VTiCN (No. 129)
functional: MACE-MPA-0 (machine-learned potential)
elastic stiffness constant C44: 137.2 GPa
Poisson's ratio (Voigt–Reuss–Hill average): 0.207
longitudinal acoustic velocity (polycrystalline average): 8.680 km/s
polycrystalline shear wave velocity: 5.278 km/s
θD from elastic constants: 819.9 K